1. fcc Ir, Ir vacancy diffusion, path: a nearest-neighbour hop: PBEsol migration energy 2.78 eV
2. Ti₂AlC [P6₃/mmc, #194], Ru diffusion via vacancies, replacing aluminum, with an aluminum-site vacancy as its partner: RPBE on r2SCAN geometries (remark: not checked against measurements; a lower path may be missing; activation energies built on it missed their lab check) migration barrier within the (001) plane 0.84 eV, E_saddle,max (solute hops) − E_min (solute–vacancy pair) 0.43 eV
3. diffusion of the Ni self-interstitial in bulk NiAl: r2SCAN (remark: this method missed its lab check) Em 0.22 eV
4. the Cu vacancy on fcc Cu(100), in a larger cell of 175 sites, ideal cut: PBEsol (remark: the same calculation in r2SCAN missed its lab check on pure metals' adatoms) migration energy 0.49 eV
5. diffusion of the Ti self-interstitial along the coherent interface of C54 TiSi2(001) with O-terminated α-quartz SiO2(0001), 1:1 surface cell match, 0.1° rotation, SiO₂ strained by -2.9% and -3.4%, a < b < c setting: PBEsol (remark: the same calculation in r2SCAN missed its lab check; an idealized interface; metastable, as the host can rebuild around the defect; a path might leave an antisite behind; not relaxed in its magnetic state; may depend on the cell's width) activation energy for migration along [110] 1.63 eV, migration activation energy in-plane, at right angles to [110] 1.63 eV, lowest activation energy for migration along the boundary minus that in the bulk 0.55 eV, migration barrier in the easiest direction minus the bulk's, plus the segregation energy -2.83 eV
6. W2C [P-31m], Si migration by the vacancy mechanism, on W's site, paired with a vacancy of W: r2SCAN (remark: not checked against measurements; activation energies built on it missed their lab check) Em along [001] 2.86 eV, upper bound on the migration barrier for three-dimensional diffusion 3.02 eV, E_saddle,max (solute hops) − E_min (solute–vacancy pair) 2.71 eV
7. Ti5Si3 [P63/mcm], Na migration by the vacancy mechanism, on Ti's site, paired with a vacancy of Ti: r2SCAN (remark: not checked against measurements; activation energies built on it missed their lab check) Em along [001] 2.84 eV, upper bound on the migration barrier for three-dimensional diffusion 3.37 eV, E_saddle,max (solute hops) − E_min (solute–vacancy pair) 1.20 eV
8. anatase (TiO₂), diffusion of interstitial H, path: the lowest for long-range travel within one plane, charge +1: r2SCAN (remark: not checked against measurements) migration energy 0.49 eV
9. InGaZnO₄ [P2/m, #10], diffusion of interstitial As, with its cations ordered, path: the lowest for long-range travel along one line, charge +3: r2SCAN (remark: not checked against measurements) migration energy 1.49 eV
10. ordered Hf₀.₅Zr₀.₅O₂ [Pc, #7], diffusion of interstitial Li, an ordered alloy, path: the lowest for long-range travel along one line, charge +1: PBEsol (remark: not checked against measurements) migration energy 1.16 eV
11. diffusion of the Si vacancy along the metastable form of the coincidence interface of Si-terminated NiSi2(111) with N-terminated TiN(111), 7:12 lattice match, 10.9° rotation, strains of -2.8% and -2.8% in TiN: PBEsol (remark: the same calculation in r2SCAN missed its lab check; an idealized interface; the clean interface may be only metastable) activation energy for migration along [1̄01] 1.75 eV, activation energy for migration along [12̄1] 1.75 eV, lowest activation energy for migration along the boundary minus that in the bulk 0.50 eV, migration barrier in the easiest direction minus the bulk's, plus the segregation energy 0.38 eV
12. PdAl [P213], interstitial Pd: r2SCAN (remark: this method missed its lab check on diffusion in compounds) migration energy 0.69 eV, diffusion activation energy Q, E_f + Em, stoichiometric composition at 300 °C 4.11 eV
13. HfN [Fm3̄m, #225], Ni diffusion via vacancies, replacing nitrogen, with a nitrogen-site vacancy as its partner: RPBE on r2SCAN geometries (remark: not checked against measurements; activation energies built on it missed their lab check) barrier to long-range 3D migration 3.06 eV, E_saddle,max (solute hops) − E_min (solute–vacancy pair) 3.06 eV
14. Ru_ad on Si-terminated RuSi(210) (CsCl prototype), lowest-energy termination, no surface reconstruction: RPBE (remark: the same calculation in r2SCAN missed its lab check on pure metals' adatoms; a lower path may exist; uses lower magnetic states in which it wasn't relaxed; this ideal face wouldn't be stable in equilibrium) energy barrier to migration at right angles to [001] 3.09 eV, diffusion activation energy Q = E_f + Em across [001], stoichiometric crystal at 300 °C 4.01 eV
15. Ti₂CN [I4₁/amd, #141], diffusion of interstitial Cu, atomically ordered alloy: PBEsol on r2SCAN geometries (remark: not checked against measurements) Em along [100] 1.50 eV, barrier to long-range 3D migration 1.63 eV, solution energy at the highest saddle point, relative to bulk Cu 8.13 eV
16. ZrSiO4 [I41/amd], As migration by the interstitial mechanism, path: the lowest for long-range travel along one line, charge -1: PBEsol (remark: not checked against measurements) migration energy 0.60 eV
17. diffusion of the Si vacancy along the Σ11 (113)[1-10] symmetric tilt grain boundary in fluorite NiSi2: RPBE (remark: not checked against measurements) activation energy for migration along [11̄0] 0.50 eV, activation energy for migration along [332̄] 1.70 eV, lowest activation energy for migration along the boundary minus that in the bulk -0.70 eV, migration barrier in the easiest direction minus the bulk's, plus the segregation energy -1.20 eV
18. ZrSi [Cmcm, #63], Zr on Si's site paired with one Si vacancy: PBEsol (remark: the same calculation in r2SCAN missed its lab check on diffusion in compounds; a lower path may exist) migration barrier along b 4.50 eV, b-axis diffusion activation energy, E_f + Em, stoichiometric crystal at 300 °C 10.33 eV
19. diffusion of the Ru self-interstitial along the Σ9 (221)[1-10] symmetric tilt grain boundary in CsCl-type RuAl: r2SCAN (remark: not checked against measurements; may depend on the cell's width) activation energy for migration along [114̄] 2.87 eV, lowest activation energy for migration along the boundary minus that in the bulk 0.32 eV, migration barrier in the easiest direction minus the bulk's, plus the segregation energy -3.72 eV
20. Si-I, diffusion of the N_Si-V_Si complex, path: the lowest for long-range travel, charge -1: HSE06 migration energy 3.03 eV
21. V_Rh on RhSi(001) (MnP prototype, Si termination), lowest-energy termination, no surface reconstruction: PBEsol (remark: the same calculation in r2SCAN missed its lab check on pure metals' adatoms; a lower path may exist; may depend on the cell's size; this ideal face wouldn't be stable in equilibrium) Em (∥ [010]) 0.83 eV, energy barrier to migration at right angles to [010] 1.17 eV
22. Ta [Im3̄m, #229], diffusion of interstitial Co: PBEsol on r2SCAN geometries (remark: not checked against measurements; activation energies built on it missed their lab check) barrier to long-range 3D migration 0.04 eV
23. Ti2N [P42/mnm], Cu migration by the interstitial mechanism: PBEsol on r2SCAN geometries (remark: not checked against measurements) Em along [001] 0.33 eV, barrier to long-range 3D migration 2.88 eV, solution energy at the highest saddle point, relative to bulk Cu 3.61 eV
24. W5Si3 [I4/mcm], W on Si's site paired with one Si vacancy: r2SCAN (remark: this method missed its lab check on diffusion in compounds; a lower path may exist) migration barrier perpendicular to the c axis 5.34 eV, basal-plane diffusion activation energy Q, E_f + Em, stoichiometric composition at 300 °C 6.59 eV, activation energy for migration along [001] 3.54 eV, activation energy for diffusion along c (formation + migration), stoichiometric crystal at 300 °C 4.78 eV, Em (∥ c) from the lowest metastable minimum on the path 2.66 eV